formula, space group, case, method, remark, result
MoSeTe, -, "nanosheet, two stacked monolayers, same orientation, selenium over hollow sites", HSE06 hybrid DFT, doubtful, valence band maximum below the vacuum level 4.43 eV
ordered Hg0.5Zn0.5Se0.25S0.25Te0.5, "P3m1, #156", periodic 1/1 multilayer, SevenNet-0 (machine-learned potential), -, ΔH_f -0.37 eV atom⁻¹